Computed values

- CO adsorbed on Al-terminated RuAl(100) precovered with 11.2 CO per nm², 1.07 nm² cell: rev-vdW-DF2 (remark: this method missed its lab check on clean surfaces) adsorption energy E$_{ads}$ (negative = bound) -0.07 eV
- O interstitial defect in the vicinity of the monoclinic HfO$_{2}$(001)/a-SiO$_{2}$ interface, 0.1 Å into the monoclinic HfO2 from interface 1, bonded to 1 O at charge +2, bonded to 2 Si at charge -2, Fermi level at the VBM of monoclinic HfO2, against O2 molecules: r²SCAN (remark: one site in one model; includes a wider rearrangement of the stack; the defect moves or rebonds away from this site; not converged with the cell's size; not checked against measurements) ΔE$_{f}$, charge state 0 0.99 eV
- Mo(110)-(2×1)-O, 0.5 ML O in threefold hollow sites, one impact of a neutral 50 eV Ar atom, impinging along the normal, 0.1 Å off the middle of the widest gap between top atoms, lateral distances 1.57 Å to Mo sitting 0.1 Å below the top and 1.60 Å to Mo sitting 0.1 Å below the top, 0 K slab, depths referenced to the host's top atom (positive below, negative above): r²SCAN molecular dynamics (remark: one trajectory, not a mean) projectile depth d(t = 132 fs) -3.81 Å
- an O vacancy near the interface of HfSiO4 on Si(001), 1.2 Å into the amorphous HfSiO4 from interface 2, the lower (001) face of Si against HfSiO4, at a site bonded to 1 Hf + 1 Si: r²SCAN (remark: one site in one model; not converged with the cell's size; a lower structure may be missing; the same calculation in HSE06 missed its lab check) defect effective U parameter centered on charge state +1 -0.27 eV
- Pt(MeCp)Me3 adsorbed on bare W(110), coverage 0.88 per nm², intact: vdW-DF2 (remark: the same calculation in r2SCAN+rVV10 missed its lab check; partly dissociated, with a bond stretched by over 18%; at best metastable, as a reacted form is lower in r2SCAN+rVV10) adsorption energy (negative if bound) -2.14 eV
- SiI$_{3}$N(CH$_{3}$)$_{2}$(ads) → N(CH$_{3}$)$_{2}$(ads) + SiI$_{3}$(ads) on HfSi(210) (Si termination, cell axes b < c < a): harmonic transition-state theory on rev-vdW-DF2 (remark: this method missed its lab check on barriers; an adsorbate has partly split; it probably has a faster way to split; only an estimate, as no saddle converged) decadic logarithm of the forward rate coefficient in s⁻¹ at 200 °C 10.3, decadic logarithm of the forward rate coefficient in s⁻¹ at 300 °C 10.6, decadic logarithm of the forward rate coefficient in s⁻¹ at 400 °C 10.7, log10 of the backward rate constant in site⁻¹ s⁻¹ at 300 °C and unit coverages 5.0
- bilayer of H-WSTe (S-W-Te from the bottom) midway between AbA BcB and AbA CaC stacking, registry given bottom first, anions in caps: rev-vdW-DF2 (remark: not checked against measurements; rough, as the gap is nearly or fully closed) ΔV (top vacuum − bottom vacuum) 2591.1 mV
- Si0.5Ge0.5(100)-(2×1), with one Cl on each dimer atom, O atom (bonded to Si and Ge of the surface) of reacted RuO4 (split into O2Ru (on Ge and Si), O (on Ge and Si) and O (on Si)), coverage 0.82 per nm²: r²SCAN+rVV10 (remark: one random arrangement of the alloy; other products may be lower) r(O_ads–Si_surf) 1.62 Å, r(O_ads–Ge_surf) 1.80 Å, height above the topmost non-hydrogen atom of the adsorbate-free surface -1.4 Å
- gas-phase dissociative ionization e⁻ + CoCp(CO)(py) → CoCp(py) + CO⁺ + 2 e⁻, py: pyridine: PBE0-D3(BJ)//ωB97X-D3(BJ) (remark: not checked against measurements; the double hybrid and the other functionals disagree; a ground state's spin is unsure) thermodynamic threshold energy at 0 K 15.20 eV
- a-SiO$_{2}$ with free OH groups (restructured, HCl uptake of 1.4 molecules nm⁻²), lateral cell area of 1.45 nm²: r²SCAN+rVV10 (remark: a rebuilt layer, which a real surface needn't reach; one patch of a glass that a learned potential made) ΔE$_{vac}$ vs. the unmodified surface (referenced to the potential deep in the slab) -0.05 eV
- bare Cu(100), Cl atom (in Cl4W; bonded to W, and to Cu of the surface; one of 4 alike) of the adsorbed product of the step WCl5 → WCl4* + Cl*, coverage 0.99 per nm²: r²SCAN ΔSCF on r²SCAN+rVV10 geometries (remark: its lab check passed, but had no case like this; may be in another magnetic state; the product may have lower forms) E$_{B}$(Cl 2p3/2) (E$_{F}$ = 0, calibrated to one experimental line) 198.20 eV
- a 4-atom Re cluster on bare β-Mo2N(001), lowest form found, unreacted with the surface: RPBE (remark: the same calculation in r2SCAN+rVV10 missed its lab check; rests on an intact structure that is metastable against reacting with the surface) per-atom dissociation energy of the supported cluster into isolated adatoms 0.90 eV, detachment energy of one atom to an isolated adatom 1.70 eV, formation energy per metal atom (reference: bulk metal) 1.86 eV, mean adsorption energy per atom relative to free atoms (positive = exothermic) 5.19 eV
- an O vacancy with 2 N in place of 2 O beside it near the interface of amorphous La2O3 on amorphous SiO2, 0.5 Å into the amorphous La2O3 from interface 1: HSE06 (remark: one site in one model) spin-only total magnetic moment of the supercell, charge state -1 1 μ_B, Hirshfeld spin population of the most spin-polarized atom, Si, charge state -1 0.40 μ_B
- Si2N2O (space group Cmc21), Sb on Si's site, net spin 0 μB at charge +1 and 1 μB at charge 0: DD-r²SCAN + one-dimensional multiphonon theory with HSE06 coupling (remark: such values missed their lab check badly, and real capture can be far faster) σ$_{p}$(T = 300 K) for direct multiphonon capture of a hole at a defect of charge 0 5.6e-23 cm²
- single Ta_Ti substitutional defect in the first atomic layer of C54-TiSi$_{2}$(131) with mixed Si/Ti termination, crystal axes a, b, c in order of increasing length: rev-vdW-DF2 Ta height above the topmost atoms of the clean surface -0.12 Å, Δr(Ta) relative to the lattice site 0.08 Å, d$_{min}$(Ta–Si) 2.55 Å, d$_{min}$(Ta–Ti) 3.02 Å, Bader effective charge of Ta 0.70 e, max. host atom displacement 0.06 Å
- the gas-phase reaction TiMe(OMe)3 → Ti(OMe)3 + Me: a collision-limit estimate on ωB97M-V//PBE0-D3(BJ) (remark: not checked against measurements) upper bound on log10(k∞/s⁻¹) at 200 °C -6.6, upper bound on log10(k∞/s⁻¹) at 300 °C -2.2, upper bound on log10(k∞/s⁻¹) at 400 °C 0.9